r2SCAN+rVV10 predicts that Cu4Zr3Ge6 (I4/mmm) has a density of 7.75 g/cm³, an energy above competing phases of 17 meV/atom, a cohesive energy of 5.00 eV/atom and a states at Fermi level of 0.23 per eV per atom.
r2SCAN+rVV10 predicts that Pd3S8 (R-3) has a density of 4.82 g/cm³, an energy above competing phases of 34 meV/atom, a cohesive energy of 3.70 eV/atom and a states at Fermi level of 0.39 per eV per atom.
r2SCAN+rVV10 gives Cr5Se8 (C2/m) a volume of 22.4 Å³ per atom.
PET-MAD, on structures that it relaxed and DFT didn't predicts that the (0001) surface of Ba8Nb7O24 (P-3m1) (remark: on (0001), nearest to O) has a barrier to splitting gaseous CH4 by a learned potential, which relaxed the structures of 2.592 eV, a barrier to splitting adsorbed CH4 by a learned potential, which relaxed the structures of 2.93 eV and a transition-state energy for splitting CH4 by a learned potential, which relaxed the structures of 2.59 eV.
r2SCAN+rVV10 gives Cu8Zn3 (C2/m) a density of 9.01 g/cm³, a cohesive energy of 3.54 eV/atom and a states at Fermi level of 0.275 per eV per atom.
HSE06+D3 predicts that ZnYAsO (P4/nmm) has a volume of 16.4 Å³ per atom.
r2SCAN+rVV10 predicts that MgHgCd2S4 (I-42m) has a shear modulus of 16 GPa and a Young's modulus of 45 GPa.
r²SCAN predicts that SrN2O6 (Pa-3) has a depth of the self-trapped electron's level of 3.68 eV, an electron self-trapping energy of 1.58 eV and a self-trapping energy of an electron on a metal or metalloid of 0.00 eV.
r2SCANh predicts that ordered Mg0.5Cd0.5SnS3O12 (R3) has a theoretical band gap of 4.73 eV.
HSE06 gives CaSbS2Br (C2/m) a theoretical least direct gap of 2.39 eV.
r²SCAN predicts that Ag2KPS4 (I-42m) has a shear modulus of 15 GPa and a Young's modulus of 40 GPa.
r²SCAN gives an Au4La(211) slab (I4/mmm) a work function of 4.14 eV.
r²SCAN predicts that an Al2S3(0001) slab (R-3c) has an ionization energy of 7.31 eV.
HSE06 gives Ga2AgLiS4 (Pc) a theoretical band gap of 3.28 eV.
r²SCAN predicts that GaPd2La2 (P4/mbm) has a magnetic moment of 0.00 μB per atom.
r²SCAN predicts that NiMg3O4 (Pm-3m) has a shear modulus of 130 GPa and a Young's modulus of 314 GPa.
r²SCAN predicts that Zn2CdO3 (Cmc2_1) (remark: no self-trapped carrier was found) has a hole self-trapping energy of 0.00 eV.
DD-RSH-CAM with spin-orbit coupling gives ordered ZnTe0.8Se0.2 (I-4) a theoretical band gap of 2.50 eV.
r²SCAN predicts that the (105) surface of Ce2SnO2 (I4/mmm) (remark: perhaps lowered by a distortion) has a surface energy of 0.95 J/m².
HSE06 gives Bi2Te2O7 (C2/m) a theoretical least direct gap of 4.17 eV and a theoretical band gap with spin-orbit coupling of 3.41 eV.
r²SCAN gives a CoZrSc2(001) slab (Cmcm) (spin-restricted) a work function of 3.21 eV.
r²SCAN gives cation-ordered wurtzite WZn3N4 (spin-restricted) a density of 7.43 g/cm³ and a cohesive energy of 4.36 eV/atom.
r²SCAN gives an AlTiZr(10-12) slab (P6_3/mmc) a work function of 3.92 eV.
r2SCAN+rVV10 predicts that BiKP2S6 (P2_1) has a bulk modulus of 23 GPa.